DFT-HSE06 predicts that BiYZr in I4/mmm (fixed ScZrBi cell) has a density of electronic states g(E) within roughly 0.2 eV on either side of the Fermi level of 0.759 states/eV per atom.
DFT-r2SCAN predicts that rhombohedral lanthanum ferrite in R-3c (-3% [0001] uniaxial strain) (remark: doubtful: the average over energy may be far from the value at the Fermi level itself, and can even change the other way) has a density of electronic states g(E) within roughly 0.2 eV on either side of the Fermi level of 0.225 states/eV per atom.
DFT-HSE06 predicts that platinum diselenide (PtSe₂) in Pnnm has a density of electronic states g(E) within roughly 0.2 eV on either side of the Fermi level of 0.355 states/eV per atom.
HSE12 predicts that ZrTaAlC in P63mc has a density of electronic states g(E) within roughly 0.2 eV on either side of the Fermi level of 0.250 states/eV per atom.
r2SCAN+D3(BJ)-ATM predicts that Nb₇Ti in P4/mmm has a density of electronic states g(E) within roughly 0.2 eV on either side of the Fermi level of 1.568 states/eV per atom.
DFT (LDA) predicts that Sn3Pb3Si2 in P3m1 has a density of electronic states g(E) within roughly 0.2 eV on either side of the Fermi level of 0.175 states/eV per atom, an arithmetic mean of the Voigt and Reuss shear moduli of 24.39 GPa, a Young's modulus (Voigt–Reuss–Hill average) of 62.51 GPa, a stiffness matrix element C11 of 80.65 GPa, a stiffness matrix element C12 of 34.96 GPa and a stiffness matrix element C13 of 24.55 GPa.
vdW-DF3-opt2 gives MoSi₂Zr₃ in Fmm2 a density of electronic states g(E) within roughly 0.2 eV on either side of the Fermi level of 0.639 states/eV per atom.
r2SCAN+SOC predicts that AlAu in P6/mmm has a density of electronic states g(E) within roughly 0.2 eV on either side of the Fermi level of 0.328 states/eV per atom.
MS-PBEl gives α-titanium in P6₃/mmc (-2% [0001] uniaxial strain) a density of electronic states g(E) within roughly 0.2 eV on either side of the Fermi level of 0.954 states/eV per atom, an average electron speed at the Fermi level of 3.118 10⁵ m/s, a total energy per atom referenced to zero strain of 3.636 meV atom⁻¹ and a tension-positive uniaxial stress of -2.888 GPa.
DFT (LDA) gives Zn5InGe in P4/mmm a density of electronic states g(E) within roughly 0.2 eV on either side of the Fermi level of 0.328 states/eV per atom.
DFT-r2SCAN gives CoIn₅Y in P4/mmm a density of electronic states g(E) within roughly 0.2 eV on either side of the Fermi level of 0.329 states/eV per atom.
r2SCAN+SOC gives TaVW₂ in P2/m (fixed TaNbW₂ cell) a density of electronic states g(E) within roughly 0.2 eV on either side of the Fermi level of 1.002 states/eV per atom and an average electron speed at the Fermi level of 3.896 10⁵ m/s.
MS-PBEl predicts that rock-salt zirconium carbide ((110) biaxial strain, ε = -3%) has a density of electronic states g(E) within roughly 0.2 eV on either side of the Fermi level of 0.139 states/eV per atom, a total energy per atom referenced to zero strain of 39.64 meV atom⁻¹ and a mean in-plane normal stress in the tension-positive convention of -16.63 GPa.
HISS+SOC gives AgAuTi₄ in Cmmm a density of electronic states g(E) within roughly 0.2 eV on either side of the Fermi level of 0.306 states/eV per atom.
DFT-PBEsol predicts that BaGa₂GeIn in Imm2 has a density of electronic states g(E) within roughly 0.2 eV on either side of the Fermi level of 0.305 states/eV per atom, an arithmetic mean of the Voigt and Reuss shear moduli of 24.74 GPa, a Young's modulus (Voigt–Reuss–Hill average) of 63.80 GPa, a Drude plasma energy ħω_p averaged over directions of 4.463 eV, an orientationally averaged ρλ figure of merit of 21.98 10⁻¹⁶ Ω m² and a ν_VRH of 0.289.
DFT-PBEsol predicts that Al₂Sc₃Zn in P4/mmm ((110) biaxial strain, ε = -1.5%) has a density of electronic states g(E) within roughly 0.2 eV on either side of the Fermi level of 0.565 states/eV per atom, a total energy per atom referenced to zero strain of 5.277 meV atom⁻¹ and a mean in-plane normal stress in the tension-positive convention of -3.113 GPa.
r2SCAN+rVV10 predicts that C₈La in P6/mmm has a density of electronic states g(E) within roughly 0.2 eV on either side of the Fermi level of 0.176 states/eV per atom.
DFT-r2SCAN predicts that Sc₂SiTe in R3m (fixed Sc₂GeTe cell) has a density of electronic states g(E) within roughly 0.2 eV on either side of the Fermi level of 0.206 states/eV per atom, an average electron speed at the Fermi level of 4.039 10⁵ m/s, a Drude plasma energy ħω_p averaged over directions of 1.984 eV, a bare in-plane plasma frequency ωp,ab of 1.763 eV, an unscreened plasma frequency along c of 2.365 eV and an orientationally averaged ρλ figure of merit of 60.64 10⁻¹⁶ Ω m².
vdW-DF predicts that NiPdV in P-6m2 has a density of electronic states g(E) within roughly 0.2 eV on either side of the Fermi level of 0.884 states/eV per atom and an average electron speed at the Fermi level of 3.498 10⁵ m/s.
optB86b-vdW gives Ca3CoO6 in C2/m a density of electronic states g(E) within roughly 0.2 eV on either side of the Fermi level of 0.703 states/eV per atom, a spin polarisation near the Fermi level of -99.04 % and a largest atomic spin magnetic moment of 1.397 Bohr magnetons.
DFT-r2SCAN predicts that copper selenophosphate (Cu₃PSe₄) in P-43m ((001) biaxial strain, ε = -0.5%) has a density of electronic states g(E) within roughly 0.2 eV on either side of the Fermi level of 0.318 states/eV per atom, a total energy per atom referenced to zero strain of 0.226 meV atom⁻¹ and a mean in-plane normal stress in the tension-positive convention of -0.384 GPa.
DFT-HSE06 predicts that AlTa in P2₁/m has a density of electronic states g(E) within roughly 0.2 eV on either side of the Fermi level of 0.346 states/eV per atom and an average electron speed at the Fermi level of 5.451 10⁵ m/s.
PBEsol+SOC gives BaCa₂LaPt in P4/mmm a density of electronic states g(E) within roughly 0.2 eV on either side of the Fermi level of 0.829 states/eV per atom.
DFT (LDA) gives Al₂Ru₅ in R-3m (fixed Fe₅Al₂ cell) a density of electronic states g(E) within roughly 0.2 eV on either side of the Fermi level of 1.078 states/eV per atom, a spin polarisation near the Fermi level of 7.08 % and a largest atomic spin magnetic moment of 0.483 Bohr magnetons.
DFT-PBEsol gives LaAuSi in P63mc a density of electronic states g(E) within roughly 0.2 eV on either side of the Fermi level of 0.520 states/eV per atom, an arithmetic mean of the Voigt and Reuss shear moduli of 43.93 GPa, a Young's modulus (Voigt–Reuss–Hill average) of 114.2 GPa, a stiffness matrix element C11 of 186.0 GPa, a stiffness matrix element C12 of 74.60 GPa and a stiffness matrix element C13 of 71.00 GPa.
DFT-r2SCAN gives Co₂CuMnN in P4/mmm a density of electronic states g(E) within roughly 0.2 eV on either side of the Fermi level of 0.566 states/eV per atom, a spin polarisation near the Fermi level of -56.16 % and a largest atomic spin magnetic moment of 3.244 Bohr magnetons.
DFT-HSE06 predicts that PdCu2Sn2 in P-6m2 has a density of electronic states g(E) within roughly 0.2 eV on either side of the Fermi level of 0.216 states/eV per atom.
BEEF-vdW gives CdI2-type zirconium ditelluride (uniaxial [11-20] strain of +3%, laterally clamped) a density of electronic states g(E) within roughly 0.2 eV on either side of the Fermi level of 0.268 states/eV per atom, an average electron speed at the Fermi level of 3.725 10⁵ m/s, a total energy per atom referenced to zero strain of 5.086 meV atom⁻¹ and a tension-positive uniaxial stress of 1.759 GPa.
r2SCAN+SOC gives YZrSnC in P-3m1 (on the lattice of ScZrSnC) a density of electronic states g(E) within roughly 0.2 eV on either side of the Fermi level of 0.329 states/eV per atom.
r2SCAN+rVV10 predicts that Ni₃Ti₂ in C2/m has a density of electronic states g(E) within roughly 0.2 eV on either side of the Fermi level of 0.856 states/eV per atom.
r2SCAN+rVV10 gives WC-type molybdenum phosphide (+2% biaxial strain parallel to (11-20), zero out-of-plane strain) a density of electronic states g(E) within roughly 0.2 eV on either side of the Fermi level of 0.388 states/eV per atom, an average electron speed at the Fermi level of 6.200 10⁵ m/s, a Drude plasma energy ħω_p averaged over directions of 5.345 eV, an orientationally averaged ρλ figure of merit of 11.77 10⁻¹⁶ Ω m², a total energy per atom referenced to zero strain of 20.50 meV atom⁻¹ and a mean in-plane normal stress in the tension-positive convention of 10.92 GPa.
DFT-HSE06 predicts that TaV2W2Mo in Amm2 (on the lattice of TaNb2W2Mo) has a density of electronic states g(E) within roughly 0.2 eV on either side of the Fermi level of 0.834 states/eV per atom.